formula	system	method	remark	IR intensity per cell from the dynamic dipole normal to the surface [km/mol]
hydroxylated (101) face of α-cristobalite SiO₂ with 4.9 OH nm⁻² present as single silanols	band of the umbrella of CH3 bonded to Al (one mode per cell) at the reacting site after the step O-SiMe3* + AlMe2(OiPr) → O-AlMe(OiPr)* + SiMe4 (earlier: SiMe3(NMe2) binds at O-H and loses NMe2 as HNMe2), slab model with a cell area of 1.6 nm²	DFT-PBEsol	not checked against measurements; the product may have lower forms	19